1. isolated slab with 2 metal-atom layers built from bulk P21/c ZrO₂ in the (100) orientation, bare: HSE06 on r2SCAN+rVV10 geometries (remark: not checked against measurements; the k-mesh can miss a band edge) electron affinity from the bulk CBM, averaged over both surfaces 3.03 eV
2. a free-standing (101) film of 8 cation layers cut from polar orthorhombic (Pca21) Hf0.5Zr0.5O2, polar axis c, Hf and Zr in alternate planes, at +3% biaxial strain, with 1 × (OH⁻ added on the positive face and H⁺ added on the negative face) per 39 Å² cell: r2SCAN+rVV10 (remark: not checked against measurements; sensitive to the arrangement of H; the k-mesh can miss a band edge) electron affinity χ of the positively poled surface, referenced to the bulk conduction band minimum 3.05 eV, E_ea relative to the bulk conduction-band edge (negatively polarised face) 1.38 eV
3. a free-standing (101) film of 5 cation layers cut from tetragonal (P42/nmc) HfO2, indexed on a 3.6 × 3.6 × 5.2 Å cell, bare: r2SCAN+rVV10 (remark: not checked against measurements; it may have no barrier to the lower form; only metastable; the k-mesh can miss a band edge) electron affinity from the bulk CBM, averaged over both surfaces 2.50 eV